Formula	Symmetry	Method	Result
calcium copper phosphide CaCu4P3	P4/mmm, no. 123	r²SCAN	unscreened free-carrier plasma energy ħω_p 4.20 eV; smallest principal Drude plasma energy ħω_p 4.11 eV; first (lowest) plasmon energy 17.92 eV; solar absorptance at zero transmittance 56 %; VLT (10 nm film) 43 %; hyperbolic bandwidth 0.00 eV
Ca-Rh-Sn compound Ca3Rh4Sn4	I-43m, no. 217	r²SCAN	unscreened free-carrier plasma energy ħω_p 2.50 eV; first (lowest) plasmon energy 11.65 eV; solar absorptance at zero transmittance 48 %; VLT (10 nm film) 31 %; absorptive part ε_2 of the interband dielectric function averaged from 800 to 2500 nm 34